First-principles data

* CoGaY (space group Pnma), (001) facet, Y-terminated, with Ga beneath: r²SCAN surface energy 1.67 J/m2
* CrGa4 (space group Im-3m), (100) facet, Cr-terminated, with 4 Ga beneath: r²SCAN work function 2.52 eV